First-principles data

RhSn₂ (I4/mcm), Cd-for-Sn substitution (Cd(Sn)), 1 of 16 replaced | GGA-PBEsol (remark: doubtful) | substitutional energy: 0.5 eV